{"formula": "ordered Sn0.5Ge0.5S0.5Te0.5", "sg": "R3m, #160", "case": "Sb_Sn, 1 in 7", "xc": "MACE-MPA-0 (machine-learned potential)", "substitution energy E_sub [eV]": 0.65}
{"formula": "ordered MgS0.8Te0.2", "sg": "R-3m, #166", "xc": "MACE-MPA-0 (machine-learned potential)", "C44 [GPa]": 39.39}
{"formula": "ordered NiGe0.25Si0.75", "sg": "R3, #146", "case": "Pd_Ni (next to 1 Ge, 6 Ni and 6 Si), 25% Pd", "xc": "optB88-vdW", "density of electronic states g(E) within roughly 0.4 eV on either side of the Fermi level [states/eV per atom]": 0.393}
{"formula": "MgAg", "sg": "R-3m, #166", "case": "neutral V_Ag, 32-atom cell, Mg-rich", "xc": "DFT (PBE)", "remark": "doubtful: it includes the strain energy of another functional's geometry", "energy of formation [eV]": 0.61}
{"formula": "Sb2AsS2", "sg": "C2/m, #12", "case": "(110)-oriented surface, 11.0 Å film", "xc": "DFT (PBEsol)", "average nearest-neighbor distance [Å]": 2.495, "distance between the top and bottom atomic planes of the slab [Å]": 10.93, "shortest interatomic contact [Å]": 2.420}
{"formula": "CdI2-type IrTe2", "case": "I_Te, 1 in 18", "xc": "PBE+D3(BJ)", "a [Å]": 3.955, "c [Å]": 5.284, "avg. dopant–NN distance (3 neighbors) [Å]": 2.694, "lattice volume change on a per-atom basis [%]": 0.514}
{"formula": "Ti2Ga", "sg": "P63/mmc, #194", "case": "(10-10)-oriented surface, 15.5 Å film", "xc": "DFT (PBEsol)", "density of electronic states g(E) within roughly 0.2 eV on either side of the Fermi level [states/eV per atom]": 1.412}
{"formula": "PbI2", "sg": "P42/mnm", "case": "(001) surface, 11.8 Å film", "xc": "DFT (LDA)", "valence band maximum below the vacuum level [eV]": 6.04}
{"formula": "ordered Ga0.5Al0.5N", "sg": "P3m1, #156", "case": "(11-20)-oriented surface, 9.5 Å film", "xc": "DFT (PBEsol)", "calculated minimum direct band gap [eV]": 2.254}
{"formula": "ordered SnS1.5Te0.5", "sg": "P3m1, #156", "case": "Sb_Te, 1 in 4", "xc": "optB88-vdW", "remark": "doubtful: it includes the strain energy of another functional's geometry", "substitution energy E_sub [eV]": 0.41}
{"formula": "TiCu2", "sg": "Cmcm", "case": "(001) surface, 10.9 Å film", "xc": "DFT (LDA)", "density of electronic states g(E) within roughly 0.2 eV on either side of the Fermi level [states/eV per atom]": 0.684}
{"formula": "orthorhombic CaF2", "case": "(010)-oriented surface, 8.9 Å film", "xc": "HSE06@PBE", "calculated E_g [eV]": 8.54, "measured": "bulk CaF2 (Fm-3m): band gap = 12.0 eV (approximate value)"}
{"formula": "SrLiSn", "sg": "P63/mmc, #194", "xc": "PBE+D3", "remark": "doubtful: it includes the strain energy of another functional's geometry", "enthalpy of formation [eV atom⁻¹]": -0.60}
{"formula": "SrCaSi", "sg": "Pnma, #62", "case": "(010)-oriented surface, 9.8 Å film", "xc": "HSE06@PBE", "valence band maximum below the vacuum level [eV]": 3.03}
{"formula": "ordered Sc0.875In0.125N", "sg": "C2/m, #12", "case": "Y_Sc (site 4 of 4), 1 in 21", "xc": "DFT (PBEsol)", "remark": "doubtful: it includes the strain energy of another functional's geometry", "substitution energy E_sub [eV]": 0.74}
{"formula": "rhombohedral GeTe", "case": "Al_Ge, 1 in 16", "xc": "DFT (PBEsol)", "a [Å]": 4.144, "c [Å]": 10.39, "avg. dopant–NN distance (3 neighbors) [Å]": 2.825, "lattice volume change on a per-atom basis [%]": -0.964}
{"formula": "TaGe2", "sg": "P6222", "case": "(0001) surface, 4.5 Å film", "xc": "r²SCAN+rVV10", "remark": "doubtful: it includes the strain energy of another functional's geometry", "surface energy per unit area [J m-2]": 1.91}
{"formula": "LiGaAsI", "sg": "R3m, #160", "case": "(11-20)-oriented surface, 10.4 Å film", "xc": "PBE+D3", "calculated E_g [eV]": 1.04}
{"formula": "GeSb2Se4", "sg": "R3m, #160", "xc": "hybrid DFT (HSE06)", "remark": "doubtful: the step to a band edge, which was taken from another method's bands, may not hold here", "calculated minimum direct band gap [eV]": 0.374}
{"formula": "γ-Sn3N4", "case": "neutral V_Sn (4-fold site), 28-atom cell, Sn-rich", "xc": "DFT (r2SCAN)", "energy of formation [eV]": 8.14}
{"formula": "BaSnF4", "sg": "P4/nmm, #129", "xc": "SCAN", "calculated E_g [eV]": 3.91}
{"formula": "HgS", "sg": "P63mc, #186", "case": "(10-10)-oriented surface, 11.0 Å film", "xc": "hybrid DFT (HSE06)", "calculated E_g [eV]": 1.17, "measured": "bulk HgS (phase not stated): band gap = 2.0 eV (pigment vermilion)"}
{"formula": "Co3Pd", "sg": "Pmmm, #47", "xc": "DFT (PBE)", "calculated E_g [eV]": 0.00}
{"formula": "IrCuAl4", "sg": "R-3m, #166", "case": "neutral V_Cu, 24-atom cell", "xc": "DFT (r2SCAN)", "density of electronic states g(E) within roughly 0.4 eV on either side of the Fermi level [states/eV per atom]": 0.349}
{"formula": "ordered In0.375Ga0.375Al0.25As", "sg": "Pm, #6", "xc": "DFT (PBE)", "remark": "doubtful: the gap is so narrow that the bands may be inverted", "electron effective mass [mₑ]": 0.03}
{"formula": "SrGa4", "sg": "I4/mmm, #139", "case": "(100)-oriented surface, 4.4 Å film", "xc": "DFT (PBEsol)", "vacuum work function [eV]": 3.91}
{"formula": "As4S2OSe3", "case": "sheet", "xc": "HSE06@PBE", "remark": "doubtful", "valence band maximum below the vacuum level [eV]": 5.61}
{"formula": "L12 Pd3Fe", "case": "(111)-oriented surface, 4.4 Å film", "xc": "DFT (PBEsol)", "vacuum work function [eV]": 5.14}
{"formula": "lonsdaleite-type Sn", "case": "As_Sn, 1 in 36", "xc": "PET-MAD-S 1.6 (machine-learned potential)", "substitution energy E_sub [eV]": 0.23}
{"formula": "hexagonal HfB2", "case": "(11-20)-oriented surface, 6.3 Å film", "xc": "DFT (r2SCAN)", "surface energy per unit area [J m-2]": 3.72}
{"formula": "ZrWO5", "sg": "Cc, #9", "xc": "DFT (LDA)", "enthalpy of formation [eV atom⁻¹]": -2.99}
{"formula": "trigonal Te", "case": "(10-11)-oriented surface, 5.3 Å film", "xc": "DFT (r2SCAN)", "vacuum work function [eV]": 5.21, "measured": "Te (A8, P3121): work function = 4.76 eV (photoelectric)"}